With hybrid DFT (HSE06), we obtain for Na₄OBr₂ in I4/mmm, no. 139 a computed band gap of 3.47 eV.